Simulation summary

Formula	Symmetry	System	expt.	Method	Remark	Result
R-Nb₂O₅	C2/m	-	Nb2O5 (phase not stated): density = 4.47 g/cm³ (theoretical (fully dense))	PBE+D3(BJ)	-	theoretical density 4.494 g cm⁻³; ⟨dNN⟩ 1.936 angstrom; lattice parameter along the a axis 11.86 angstrom; cell length b 3.108 angstrom; lattice parameter c 5.354 angstrom; conventional unit cell angle β 95.46 degrees
TiSnSe3Te	P3m1	-	-	PBE+D3(BJ)	-	theoretical density 5.974 g cm⁻³; ⟨dNN⟩ 2.668 angstrom; lattice parameter along the a axis 3.729 angstrom; lattice parameter c 12.26 angstrom; average Ti-site bond length (6 nearest neighbors) 2.679 angstrom
Zr₂S₃Se	P3m1	-	-	rev-vdW-DF2	-	theoretical density 4.225 g cm⁻³; ⟨dNN⟩ 2.587 angstrom; lattice parameter along the a axis 3.685 angstrom; lattice parameter c 23.90 angstrom; average Zr-site bond length (6 nearest neighbors) 2.599 angstrom
Zr₂HfN₃	Immm	-	-	PBEsol	-	theoretical density 9.575 g cm⁻³; ⟨dNN⟩ 2.248 angstrom; lattice parameter along the a axis 3.205 angstrom; cell length b 4.530 angstrom; lattice parameter c 9.627 angstrom; average Hf-site bond length (6 nearest neighbors) 2.242 angstrom
hexagonal PtPb	-	-	-	PBE	doubtful	theoretical density 14.40 g cm⁻³
HfZr₂TaSi₄	Pmm2	-	-	PBEsol	-	theoretical density 7.995 g cm⁻³; ⟨dNN⟩ 2.666 angstrom; lattice parameter along the a axis 3.785 angstrom; cell length b 7.522 angstrom; lattice parameter c 4.773 angstrom; average Hf-site bond length (12 nearest neighbors) 2.933 angstrom
Nb₅P₆	P6₃/mcm	-	-	LDA	-	theoretical density 6.058 g cm⁻³; ⟨dNN⟩ 2.475 angstrom; lattice parameter along the a axis 5.985 angstrom; lattice parameter c 11.49 angstrom; average P-site bond length (5 nearest neighbors) 2.493 angstrom
RhCuAl₂	P4mm	-	-	PBE	-	theoretical density 6.517 g cm⁻³; ⟨dNN⟩ 2.535 angstrom; lattice parameter along the a axis 3.261 angstrom; lattice parameter c 5.283 angstrom; average Rh-site bond length (10 nearest neighbors) 2.658 angstrom
Pt6HgSn	R-3m	-	-	PBEsol	-	theoretical density 19.00 g cm⁻³; ⟨dNN⟩ 2.708 angstrom; lattice parameter along the a axis 4.516 angstrom; lattice parameter c 22.12 angstrom; average first-shell bond length around the Pt site 2.843 angstrom
InTe	Fm-3m	-1% biaxial strain in the (001) plane	unstrained InTe (I4/mcm): density = 6.29 g/cm³ (298 K)	LDA	-	theoretical density 7.274 g cm⁻³; ⟨dNN⟩ 3.009 angstrom; distance from tellurium to the closest atom in its first coordination shell 3.009 angstrom; maximum first-shell bond length around tellurium 3.057 angstrom; strain perpendicular to the (001) plane 0.593 %
CsInSe	Cmcm	-	-	r2SCAN	-	theoretical density 4.596 g cm⁻³; ⟨dNN⟩ 3.068 angstrom; lattice parameter along the a axis 7.448 angstrom; cell length b 10.16 angstrom; lattice parameter c 6.241 angstrom; average In-site bond length (2 nearest neighbors) 2.915 angstrom
TiFe₃Ge₈	C222	-	-	LDA	-	theoretical density 7.825 g cm⁻³; ⟨dNN⟩ 2.480 angstrom; lattice parameter along the a axis 4.890 angstrom; cell length b 8.368 angstrom; lattice parameter c 8.261 angstrom; average Ti-site bond length (10 nearest neighbors) 2.550 angstrom
SnHf₃C₂Ge₂	P3m1	-	-	PBE	-	theoretical density 8.436 g cm⁻³; ⟨dNN⟩ 2.371 angstrom; lattice parameter along the a axis 3.484 angstrom; lattice parameter c 15.42 angstrom; average first-shell bond length around the Hf site 2.144 angstrom
InBP₂	P-4m2	-	-	PBE	-	theoretical density 4.309 g cm⁻³; ⟨dNN⟩ 2.188 angstrom; lattice parameter along the a axis 3.594 angstrom; lattice parameter c 5.597 angstrom; average B-site bond length (4 nearest neighbors) 2.083 angstrom
Hf₄CN	P2/c	-	-	PBE	-	theoretical density 12.69 g cm⁻³; ⟨dNN⟩ 2.240 angstrom; lattice parameter along the a axis 5.720 angstrom; cell length b 6.391 angstrom; lattice parameter c 5.720 angstrom; conventional unit cell angle β 112.2 degrees
W₂MoN₃	Immm	-	-	PBE	-	theoretical density 13.62 g cm⁻³; ⟨dNN⟩ 2.140 angstrom; lattice parameter along the a axis 3.425 angstrom; cell length b 4.278 angstrom; lattice parameter c 8.411 angstrom; average W-site bond length (6 nearest neighbors) 2.182 angstrom
Pd3Au3Sn2	R-3m	-	-	PBEsol	-	theoretical density 13.89 g cm⁻³; ⟨dNN⟩ 2.736 angstrom; lattice parameter along the a axis 4.528 angstrom; lattice parameter c 23.18 angstrom; average first-shell bond length around the Pd site 2.830 angstrom
ZrMo₂Nb₂N₅	Imm2	-	-	PBE	-	theoretical density 8.230 g cm⁻³; ⟨dNN⟩ 2.164 angstrom; lattice parameter along the a axis 3.059 angstrom; cell length b 4.367 angstrom; lattice parameter c 16.28 angstrom; average Mo-site bond length (6 nearest neighbors) 2.225 angstrom
tetrataenite (FeNi)	-	-	a = 2.533, c = 3.582 Å (tetrataenite, X-ray diffraction); FeNi (tetrataenite, P4/mmm): density = 8.28 g/cm³	PBEsol	-	theoretical density 8.842 g cm⁻³; ⟨dNN⟩ 2.468 angstrom; lattice parameter along the a axis 2.468 angstrom; lattice parameter c 3.531 angstrom; average Ni-site bond length (12 nearest neighbors) 2.478 angstrom
Ca₆AuMg	C2/m	-	-	PBE	-	theoretical density 2.757 g cm⁻³; ⟨dNN⟩ 3.180 angstrom; lattice parameter along the a axis 12.43 angstrom; cell length b 5.800 angstrom; lattice parameter c 8.148 angstrom; conventional unit cell angle β 108.8 degrees
Pd2RuNiGe2	P-6m2	-	-	PBEsol	-	theoretical density 10.49 g cm⁻³; ⟨dNN⟩ 2.488 angstrom; lattice parameter along the a axis 4.175 angstrom; lattice parameter c 5.430 angstrom; average Ru-site bond length (3 nearest neighbors) 2.411 angstrom
Zr₂TiSe₆	P-3m1	-	-	PBE	-	theoretical density 5.992 g cm⁻³; ⟨dNN⟩ 2.656 angstrom; lattice parameter along the a axis 4.962 angstrom; lattice parameter c 9.149 angstrom; average first-shell bond length around the Se site 3.069 angstrom
SbBN₂	Pmmn	-	-	rev-vdW-DF2	-	theoretical density 5.692 g cm⁻³; ⟨dNN⟩ 1.637 angstrom; lattice parameter along the a axis 2.712 angstrom; cell length b 4.783 angstrom; lattice parameter c 7.222 angstrom; average Sb-site bond length (3 nearest neighbors) 2.308 angstrom
Pb2TiTaO6	P4/mmm	-	-	rev-vdW-DF2	-	theoretical density 9.493 g cm⁻³; ⟨dNN⟩ 2.147 angstrom; lattice parameter along the a axis 4.009 angstrom; lattice parameter c 8.044 angstrom; average Ti-site bond length (5 nearest neighbors) 2.006 angstrom